First-principles data

When Pb₂Si₆CGe₇ in P3m1 (at 0.5 gigapascals) is calculated with GGA-PBEsol, the dilatation ΔV/V is -0.698 %. We ran AM05 on galena (PbS) in Fm-3m (at 2 GPa) and found that its calculated band gap is 0.30 eV. In experiments on PbS (NaCl type, Fm-3m) at ambient pressure, the band gap is 0.42 eV (300 K, direct). We ran PET-MAD-S 1.6 (machine-learned potential) on Pb2SnTiO6 in Fm-3m (-0.75% biaxial strain in the (001) plane) and found that its strain energy is 1.540 meV atom⁻¹ and its average in-plane stress (tensile positive) is -2.557 GPa. When ZrNbTi₂Si₄ in Pmmm is calculated with r²SCAN (remark: doubtful: it includes the strain energy of another functional's geometry), the ΔEf is -0.46 eV per atom. We ran HSE06@PBE on PbSnSeTe in R3m (at 1 gigapascals) (remark: doubtful: the gap is so narrow that the bands may be crossed or inverted) and found that its calculated smallest direct gap is 0.028 eV. We ran GGA-PBE on Hf2Ti2CN3 in Pmm2 and found that its density of states N(E) averaged over approximately EF ± 0.2 eV is 0.373 states/eV per atom. When CrTiHfN₃ in I4mm is calculated with GGA-PBEsol, the calculated band gap is 0.00 eV. We ran GGA-PBE on YAu in Pm-3m (on the lattice of YCu) (remark: without LO-TO splitting) and found that its ω_max(Γ) is 133 cm-1. We ran PET-OMat-S (machine-learned potential) on BaSc₂SnO₆ in R32 (at 4 gigapascals) and found that its atomic volume is 13.5 Å³ per atom. When chalcopyrite zinc tin diarsenide (at 6 gigapascals) is calculated with GGA-PBE (remark: without LO-TO splitting), the ω_max(Γ) is 263 cm-1. When 3R-molybdenum(IV) sulfide is calculated with r2SCAN+rVV10, the calculated band gap is 1.02 eV. We ran LDA on Bi₂Te₂S in R3̄m and found that its min. optical phonon freq. at Γ (imag. as negative) is 41.65 cm-1. We ran LDA on vacancy-ordered double perovskite K2PtBr6 in Fm-3m and found that its signed birefringence (nε − nω) is 0.000. We ran GGA-PBE on Mg₂Zn₃O₅ in I4̄m2 (at 12 gigapascals) and found that its calculated smallest direct gap is 1.730 eV. Experimentally, Zn0.6Mg0.4O (alloy, wurtzite, P63mc) has an optical gap of 4.35 eV (film, 298 K, approximate, excitonic absorption edge, barrier layers, optical transmittance). We ran RPBE on LaKO₂ in P6₃/mmc (at 0.5 gigapascals) and found that its calculated band gap is 1.27 eV. When 3C-carborundum in F4̄3m (+2% axial strain along [001] at fixed cross-section) is calculated with Tersoff (force field), the strain energy is 5.390 meV atom⁻¹ and the uniaxial tensile stress (negative in compression) is 8.477 GPa. When Pt₄CoAl₃ in P3m1 (lattice fixed to that of Rh₄CoAl₃) is calculated with GGA-PBEsol, the magnetic moment is 0.11 μB/atom. We ran r2SCAN0 on NaGdO₂ in I4₁/amd (+3% biaxial strain in (001), no Poisson relaxation) and found that its calculated band gap is 5.88 eV. When Hf2SnSiO8 in I-4m2 (+1.5% biaxial strain in the (001) plane) is calculated with GGA-PBE, the ε⊥ (normal to the (001) plane) is -0.921 %. When MgCd2ZnO4 in P3m1 is calculated with r²SCAN, the ΔEf is -1.67 eV per atom. When SnHgSeTe in Pmm2 (under uniaxial strain of +4.5% in the [010] direction) is calculated with rSCAN (remark: doubtful), the strain energy is 13.40 meV atom⁻¹. We ran r²SCAN on AgF (silver monofluoride) in P6₃/mmc (remark: doubtful: the gap is so narrow that the bands may be crossed or inverted) and found that its calculated band gap is 0.10 eV. Measurements on AgF (rocksalt, Fm-3m) find a band gap of 2.8 eV (indirect). When P₂TeSe in R3̄m is calculated with r²SCAN (remark: doubtful), the mean carrier speed at the Fermi energy is 13.33 10⁵ m/s. We ran PET-OMAD-S (machine-learned potential) on Cd₃HgZnSe₅ in Cc and found that its Voigt–Reuss–Hill shear modulus is 17.06 GPa, its modulus of elasticity (Hill average) is 46.27 GPa, its ω_max(Γ) of the simulation cell is 207.9 cm-1, its E_rel (reference: Cm ordering, 33% unlike pairs) is -3.273 meV atom⁻¹, its VRH Poisson's ratio is 0.356 and its polycrystalline longitudinal elastic wave velocity vl is 3.524 km/s.